DFT results

Ca2Zn3Ge [Pmc21] | DFT (PBEsol) (remark: without LO-TO splitting) | highest zone-center phonon 222 cm⁻¹
Hf2Ti3Rh [R-3m], neutral rhodium vacancy, supercell of 24 atoms | HSE06 hybrid DFT | density of states within about 0.4 eV of the Fermi level 0.952 states/eV per atom
Sc2RuIr, (110) film, about 9 Å thick | BEEF-vdW | work function 4.29 eV
SrLa4 [I4/mmm], substitutional yttrium impurity at the strontium site, 1-in-5 replacement | PET-OMat-S (machine-learned potential) | substitution energy 0.11 eV
AuAg4, (001)-oriented slab, approximately 10 Å thick, {100} in cubic notation, with palladium replacing the outermost silver | DFT (PBEsol) | work function 5.22 eV
SrCaMg4Ag8 [P4/mmm] | PET-OMat-S (machine-learned potential) | shear modulus (Hill average) 20.12 GPa | Young's modulus (Hill average) 53.71 GPa | highest zone-centre vibration of the computed cell 334.0 cm⁻¹ | energy of mixing from CaMg2Ag4 and SrMg2Ag4 in the I4/mmm structure 1.384 meV/atom | Poisson's ratio (Hill average) 0.335 | longitudinal speed of sound in a polycrystal 3.665 km/s
Sc3Zr (0001) surface [P63/mmc], slab thickness = 10.1 Å | DFT-LDA | density of states within about 0.2 eV of the Fermi level 2.084 states/eV per atom
MgYScAl [F-43m], neutral Mg vacancy, 32-atom cell | r2SCAN meta-GGA | mean outward shift of the defect site's first shell of neighbours -0.130 Å | largest shift of a host atom 0.217 Å
Y6As5Bi [C2/m] | HSE06 hybrid DFT | calculated band gap 0.00 eV
pyrite platinum dinitride, substitutional fluorine impurity at the nitrogen site, 1-in-16 replacement | r2SCAN meta-GGA | lattice constant a 4.863 Å | mean distance from the doped site to its nearest neighbour 2.092 Å | change in volume per atom 2.706 %
ScHfCo2 [P4/mmm] | r2SCAN meta-GGA | volume 15.7 Å³ per atom
Pt4SSe5Te2 [Pm] | OFR2 (remark: doubtful) | density of states within about 0.4 eV of the Fermi level 0.276 states/eV per atom
ZrAgAl [Cmcm] | rev-vdW-DF2 (remark: doubtful: it includes the strain energy of another functional's geometry) | formation energy -0.31 eV per atom
Pt3Pd2Zn4 [P-3m1], neutral palladium vacancy, 36 atoms per supercell, pure elements as reference | TM (remark: doubtful: it includes the strain energy of another functional's geometry) | formation energy 1.67 eV
Hf2PdNi3Al2 (11-20) surface [P3m1], slab thickness = 8.2 Å | r2SCAN+rVV10 | density of states within about 0.2 eV of the Fermi level 0.601 states/eV per atom
Pt3Ag5 [P4/mmm], neutral platinum vacancy (next to 4 Ag and 8 Pt), supercell size: 32 atoms, chemical potential limit: Pt-rich | PET-MAD-S 1.6 (machine-learned potential) | formation energy 0.90 eV
Cs5CuBi2 [R-3m] | HSE06 hybrid DFT | lattice constant a 6.597 Å | lattice constant c 30.40 Å | density 4.983 g/cm³ | mean distance to the nearest neighbour 3.442 Å | shortest distance between two atoms 2.596 Å
CrV2WN4 [P-6m2], neutral tungsten-on-chromium antisite, 32 atoms per supercell, pure elements as reference | DFT (PBEsol) | formation energy 0.32 eV
In3GaSbAs3 [Pm] | r2SCAN meta-GGA (remark: doubtful: the gap is so narrow that the bands may be inverted) | electron effective mass 0.08 electron masses
rock-salt indium(II) selenide [Fm-3m], substitutional ruthenium impurity at the indium site, 1-in-16 replacement | BEEF-vdW (remark: doubtful) | substitution energy 0.81 eV
NaBa4B3N6 [Im-3m], substitutional oxygen impurity at the nitrogen site, 1-in-12 replacement | HSE06 hybrid DFT | calculated widest gap near the Fermi level 2.760 eV | calculated gap between filled and empty levels 0.000 eV
TaNb2Ge6 [C222] | r2SCAN+SOC | density of states within about 0.4 eV of the Fermi level 0.324 states/eV per atom
MgHfZn2 [Fm-3m], substitutional indium impurity at the zinc site, 1-in-16 replacement | HSE06 hybrid DFT | substitution energy 0.48 eV
CaCuSb [P63/mmc], substitutional bismuth impurity at the calcium site, 1-in-8 replacement | r2SCAN meta-GGA | lattice constant a 4.415 Å | lattice constant c 8.380 Å | mean distance from the doped site to its 12 nearest neighbours 3.308 Å | change in volume per atom 0.937 %